Simulation summary

We ran HSE06+D3(BJ) on rhombohedral GaInS₂ (R3m, rhombohedral) and found that its volume per atom is 23.0 A^3/atom.
We ran PBEsol on rhombohedral magnesium hafnate (R3c, rhombohedral) and found that its frequency of the lowest Γ-point optical mode (negative values denote imaginary frequencies) is 155.4 cm-1, its average κL at 300 K is 11.08 W/m-K, its lattice thermal conductivity κ⊥ (normal to c) at 300 K is 10.48 W/m-K and its average lattice thermal conductivity of the isotopically pure crystal at 300 K is 11.16 W/m-K.
When monoclinic NbLaS₄ (P2/c, monoclinic) is calculated with PBEsol (remark: without LO-TO splitting), the maximum zone-center phonon frequency (no LO-TO splitting) is 416 cm-1.
When rhombohedral Mn₂SrBa₂O₈ (R-3m, rhombohedral) ((0001) biaxial strain, ε∥ = +1.5%, ε⊥ = 0) is calculated with PBEsol, the highest spin moment of any atom is 1.440 μ_B, the strain energy is 3.398 meV per atom and the mean biaxial stress (tension positive) is 2.380 GPa.
We ran PET-OMat-S (machine-learned potential) on Ta3Mo2Co (P4/mmm) and found that its B0 is 214 GPa.
We ran r²SCAN on orthorhombic Al₅PAs₂Sb₂ (Imm2, orthorhombic) and found that its formation energy per atom is -0.46 eV atom⁻¹.
When NbCr7 (I4/mmm) is calculated with r²SCAN-L, the near-Fermi-level density of states (DOS, window half-width ≈ 0.2 eV) is 0.662 states/eV per atom.
We ran LDA on alpha-beryllium oxide (uniaxial ε_[0001] = -2.25%, ε⊥ = 0) and found that its theoretical electronic band gap is 7.71 eV. As measured, unstrained BeO (wurtzite, P63mc) has a band gap of 10.5 eV (approximate value).